Simulation summary

When the reaction CHO2* + H2 → HCOOH + H* at a full inhibitor layer of HCOOH (bound by HCOOH + OH* → CHO2* + H2O; 1.4 per nm²) on methylated amorphous SiO2 (a model of SiOCH), with 2.8 Si-CH3 and 1.4 OH per nm² (1.45 nm² cell, gas at 10 Pa) is calculated with transition-state theory on HSE06-D3(BJ)//r2SCAN+rVV10 (remark: r2SCAN+rVV10 missed its lab check on layers' densities and losses; one patch of a glass that a learned potential made; the loss may only thin the layer; the slab may have a lower form), the log10 of the net rate per site in s⁻¹, ignoring competing reactions (150 °C) is -19.3, the log10 of the net rate per site in s⁻¹, ignoring competing reactions (250 °C) is -15.2, the log10 of the net rate per site in s⁻¹, ignoring competing reactions (350 °C) is -12.5 and the log10 of the net rate per site in s⁻¹, ignoring competing reactions (450 °C) is -10.5.